DFT results

compound  space group  functional  result
Nb-Fe-Pt compound NbFePt₄  C2/m, no. 12  DFT (r2SCAN)  ρλ product along the least favorable axis 16.8 ×10⁻¹⁶ Ω m²; spin polarization of the current -13 %
La3Ag2Al  P4/mmm  DFT (r2SCAN)  ρλ product along the least favorable axis 23.3 ×10⁻¹⁶ Ω m²
Sc2InAl5  Amm2  DFT (r2SCAN)  ρλ product along the least favorable axis 14.2 ×10⁻¹⁶ Ω m²
Ti-Ir-Cu compound Ti₅Ir₄Cu  P4/mmm, no. 123  DFT (r2SCAN)  ρλ product along the least favorable axis 35.9 ×10⁻¹⁶ Ω m²
La-Ru-Cu-Ga compound La₂RuCu₃Ga₄  P4̄m2, no. 115  DFT (r2SCAN)  ρλ product along the least favorable axis 35.8 ×10⁻¹⁶ Ω m²
Sr-Ca-Ga compound SrCa₂Ga  Cmcm, no. 63  DFT (r2SCAN)  ρλ product along the least favorable axis 80.7 ×10⁻¹⁶ Ω m²; spin polarization of the current 31 %
Ca2Pt3Ge4  Cmce  DFT (r2SCAN)  ρλ product along the least favorable axis 25.6 ×10⁻¹⁶ Ω m²
Br₅Ce₂F₂  Cmmm, no. 65  r2SCAN+U  ρλ product along the least favorable axis 774 ×10⁻¹⁶ Ω m²; spin polarization of the current 47 %